Hf2Rh3In (space group P-3m1)
functional: r²SCAN
absorption cross section per particle volume (C<sub>abs</sub>/V) for a small sphere immersed in water, 400 to 700 nm: 12 μm²/μm³
absorption cross section per particle volume (C<sub>abs</sub>/V) for a small sphere immersed in water, 700 to 1350 nm: 8.8 μm²/μm³

Sc2NiIr (space group Fm-3m)
functional: r²SCAN
V/N: 16 Å^3/atom

ZnCr2F12 (space group P-1)
functional: r²SCAN+U+rVV10 shifted to the HSE06 gap
long-wavelength refractive index: 1.82
high-frequency dielectric constant ε<sub>∞</sub>: 3.31
589 nm refractive index: 1.89
Δn (long-wavelength limit): 0.065
birefringence at 589 nm: 0.074
Abbe number V<sub>d</sub>: 11

C19H16N2O (space group P-1)
functional: r²SCAN+rVV10
energy above the convex hull: 200 meV atom⁻¹
atomization energy per atom: 5.20 eV per atom
ρ: 1.36 g/cm^3